Simulation summary

Cu2Co (I4/mmm) by WC -> DOS within ~0.2 eV of EF 0.814 states/eV per atom, mean magnitude of the group velocity on the Fermi surface 3.565 10⁵ m/s, spin polarization around the Fermi energy -60.57 %, highest spin moment of any atom 1.604 Bohr magnetons
CdSe (Fm-3m) by r2SCAN (remark: doubtful) -> DOS within ~0.2 eV of EF 0.064 states/eV per atom